Computed values

Formula, Space group, Functional, Result
V3BaO8, "P2_1/m, #11", HSE06 hybrid DFT, computed lowest direct bandgap 3.20 eV; crystal density 4.25 g cm⁻³; decomposition energy ΔE_d (compound minus competing phases) -5 meV atom⁻¹
Sr2SF2, "P-3m1, #164", HSE06 hybrid DFT, computed lowest direct bandgap 4.64 eV
Sb(AsF6)(OH)Cl3, Pnma, HSE06 hybrid DFT, computed lowest direct bandgap 4.48 eV
ZrGe2O6, "P4_2/mnm, #136", HSE06 hybrid DFT, computed lowest direct bandgap 4.45 eV
RuCuO4, "Pnc2, #30", HSE06 hybrid DFT, computed lowest direct bandgap 1.22 eV; crystal density 6.39 g cm⁻³; decomposition energy ΔE_d (compound minus competing phases) 191 meV atom⁻¹
Ca2CrNbO6, P21/c, HSE06 hybrid DFT, computed lowest direct bandgap 3.77 eV
KAuO2, Pmmm, HSE06 hybrid DFT, computed lowest direct bandgap 3.40 eV
high-temperature barium metasilicate, -, HSE06 hybrid DFT, computed lowest direct bandgap 6.50 eV
Bi2Mg2Sr, "P-3m1, #164", HSE06 hybrid DFT, computed lowest direct bandgap 1.13 eV
lithium strontium phosphate, "P6_1, #169", SCAN, computed lowest direct bandgap 5.87 eV
HfGeO4, I41/a, r2SCANh, computed lowest direct bandgap 6.18 eV; crystal density 8.50 g cm⁻³; decomposition energy ΔE_d (compound minus competing phases) -20 meV atom⁻¹
Sb3O4F, "P2_1/c, #14", HSE06 hybrid DFT, computed lowest direct bandgap 3.99 eV
CoTe2O5, Pnma, r2SCAN+U, computed lowest direct bandgap 2.99 eV
Ca4NH5, "Immm, #71", HSE06 hybrid DFT, computed lowest direct bandgap 2.49 eV
CdCu2GeTe2S2, "C2, #5", HSE06 hybrid DFT, computed lowest direct bandgap 1.13 eV; crystal density 5.42 g cm⁻³; decomposition energy ΔE_d (compound minus competing phases) 30 meV atom⁻¹
Ca2CO3F2, "Pbcn, #60", HSE06 hybrid DFT, computed lowest direct bandgap 7.41 eV
Sr2PF, "Pmmn, #59", HSE06 hybrid DFT, computed lowest direct bandgap 1.60 eV
Na2K4TeO6, "P2_1/c, #14", HSE06 hybrid DFT, computed lowest direct bandgap 4.14 eV
SnGe3Te4, R3m, HSE06 hybrid DFT, computed lowest direct bandgap 0.22 eV
Zn2HgSeS2, "Cmc2_1, #36", r2SCAN+rVV10, computed lowest direct bandgap 1.27 eV
IrSnTe, "P2_1/c, #14", HSE06 hybrid DFT, computed lowest direct bandgap 1.19 eV
Rb3ScCl6, Fm-3m, HSE06 hybrid DFT, computed lowest direct bandgap 5.73 eV; bandgap calculated with spin–orbit coupling (SOC) 5.71 eV
CuZn2GaS4, I-42m, r2SCAN+rVV10, computed lowest direct bandgap 1.78 eV
SnCu4P10, "R3m, #160", HSE06 hybrid DFT, computed lowest direct bandgap 1.49 eV
PaCaLiF8, "Pmmm, #47", HSE06 hybrid DFT, computed lowest direct bandgap 6.47 eV
Ba3P2Se8, "P2_1/c, #14", HSE06 hybrid DFT, computed lowest direct bandgap 2.04 eV
barytocalcite barium calcium carbonate, -, HSE06 hybrid DFT, computed lowest direct bandgap 6.76 eV
Ba3S4I2, "C2/m, #12", HSE06 hybrid DFT, computed lowest direct bandgap 3.13 eV
InGeSe3, P-31m, HSE06 hybrid DFT, computed lowest direct bandgap 1.84 eV
HgTl2SiSe4, "I-42m, #121", HSE06 hybrid DFT, computed lowest direct bandgap 1.43 eV
Cd3Al2Se6, R3, HSE06 hybrid DFT, computed lowest direct bandgap 2.39 eV; bandgap calculated with spin–orbit coupling (SOC) 2.26 eV
Cd2HgMgS4, "I-42m, #121", HSE06 hybrid DFT, computed lowest direct bandgap 2.21 eV